[rVV10] MgNbVO2F8 (Cm): cell volume per atom = 15 Å3/atom
[PET-OMAD-S (machine-learned potential)] Pd2AuAl (P4/mmm): cell volume per atom = 15 Å3/atom
[vdW-DF3-opt2] Mg2Cd2ZnSe5 (Imm2): cell volume per atom = 27 Å3/atom
[LDA] MgZrGa2 (P4/mmm): cell volume per atom = 17 Å3/atom
[optPBE-vdW] Re2CoSn3 (Cmmm): cell volume per atom = 20 Å3/atom
[PBEsol] Sc2InGaN4 (Cmmm): cell volume per atom = 11 Å3/atom
[vdW-DF3-opt1] SrZnGa (P63/mmc): cell volume per atom = 24 Å3/atom
[r2SCAN] GeSn8C (R3m): cell volume per atom = 30 Å3/atom